Relaxed structures from a DFT study of Si3Ge (P-4m2) with In on 3.12% of the Ge sites (3.8×10²⁰ cm⁻³); ordered alloy, periodic array of neutral dopants, at the undoped r2SCAN lattice

They can include metastable forms, forms that only their symmetry keeps from distorting, and reference structures, such as a clean host or a free molecule. Many lattices were held, and may come from another functional.

A doped cell (31 Ge, 1 In and 96 Si atoms), relaxed in r2SCAN on the undoped crystal's lattice:
128
Lattice="7.7711 7.7711 10.9852 7.7711 -7.7711 -10.9852 -7.7711 7.7711 -10.9852" pbc="T T T"
Si 1.941 0 -17.881
Ge 0 0 -16.476
Ge 3.883 0 -16.475
Si 3.887 -1.944 -15.073
Si 0 1.945 -15.076
Si 3.887 1.944 -15.073
Si -1.942 1.944 -13.731
Si 1.942 1.944 -13.731
Si 5.831 -3.892 -12.386
Si 1.943 0 -12.389
Si 5.83 0 -12.39
Si -1.942 3.886 -12.387
Si 1.942 3.886 -12.387
Si 5.831 3.892 -12.386
Ge 3.886 -3.886 -10.985
Ge 7.771 -3.867 -10.975
Ge 0 0 -10.985
Ge 3.887 0 -10.988
Ge -3.886 3.886 -10.985
Ge 0 3.887 -10.983
Ge 3.886 3.886 -10.985
Ge 7.771 3.867 -10.975
Si 3.886 -1.942 -9.584
Si 7.771 -1.929 -9.584
Si 0 1.943 -9.581
Si 3.886 1.942 -9.584
Si 7.771 1.929 -9.584
Si -3.892 5.831 -9.585
Si 0 5.83 -9.581
Si 3.892 5.831 -9.585
Si 7.771 -5.737 -9.505
Si 7.771 5.737 -9.505
Si 5.823 -5.809 -8.217
Si 9.719 -5.809 -8.217
Si 1.944 -1.942 -8.239
Si 5.828 -1.943 -8.238
Si 1.944 1.942 -8.239
Si 5.828 1.943 -8.238
Si -1.947 5.829 -8.241
Si 1.947 5.829 -8.241
Si 5.823 5.809 -8.217
Si 9.719 5.809 -8.217
Si 5.816 -3.879 -6.884
Si 9.726 -3.879 -6.884
Si 1.945 0 -6.895
Si 5.826 0 -6.895
Si 9.716 0 -6.895
Si -1.944 3.887 -6.897
Si 1.944 3.887 -6.897
Si 5.816 3.879 -6.884
Si 9.726 3.879 -6.884
Si -1.945 7.771 -6.894
Si 1.945 7.771 -6.894
Si 5.83 7.771 -6.896
Ge 7.771 -3.885 -5.497
Ge 0 0 -5.494
Ge 3.886 0 -5.489
Ge 7.771 0 -5.493
Ge 11.656 0 -5.489
Ge -3.884 3.887 -5.493
Ge 0 3.883 -5.496
Ge 3.884 3.887 -5.493
Ge 7.771 3.885 -5.497
Ge 0 7.771 -5.493
Ge 3.888 7.771 -5.489
Si 3.892 -1.955 -4.102
Si 11.65 -1.955 -4.102
Si 7.771 -1.945 -4.09
Si 0 1.941 -4.09
Si 7.771 1.945 -4.09
Si 3.892 1.955 -4.102
Si 11.65 1.955 -4.102
Si 0 5.826 -4.091
Si 3.884 5.827 -4.088
Si 7.771 5.826 -4.091
Si 0 9.717 -4.091
Si 3.884 9.715 -4.088
Si 1.962 -1.948 -2.768
Si 13.58 -1.948 -2.768
Si 1.962 1.948 -2.768
Si 13.58 1.948 -2.768
Si 5.828 -1.943 -2.747
Si 9.714 -1.943 -2.747
Si 5.828 1.943 -2.747
Si 9.714 1.943 -2.747
Si -1.942 5.824 -2.744
Si 1.942 5.824 -2.744
Si 5.829 5.827 -2.746
Si 9.713 5.827 -2.746
Si -1.942 9.718 -2.744
Si 1.942 9.718 -2.744
Si 2.034 0 -1.48
Si 13.508 0 -1.48
Si 5.842 0 -1.401
Si 9.7 0 -1.401
Si 1.94 3.879 -1.401
Si 5.829 3.885 -1.401
Si 9.713 3.885 -1.401
Si 1.941 7.771 -1.405
Si 5.828 7.771 -1.404
Si 1.94 11.663 -1.401
In 0 0 0
Ge 3.905 0 -0.01
Ge 7.771 0 0
Ge 11.638 0 -0.01
Ge 3.885 3.885 0
Ge 7.771 3.884 0.003
Ge 0 7.771 0
Ge 3.884 7.771 -0.003
Si 3.879 1.94 1.401
Si 7.771 1.941 1.405
Si 11.663 1.94 1.401
Si 3.885 5.829 1.401
Si 7.771 5.828 1.404
Si 3.885 9.713 1.401
Si 5.824 1.942 2.744
Si 9.718 1.942 2.744
Si 1.943 5.828 2.747
Si 5.827 5.829 2.746
Si 1.943 9.714 2.747
Si 5.827 9.713 2.746
Si 5.827 3.884 4.088
Si 9.715 3.884 4.088
Si 5.826 7.771 4.091
Ge 3.887 3.884 5.493
Ge 7.771 3.888 5.489
Ge 11.655 3.884 5.493
Si 7.771 5.83 6.896
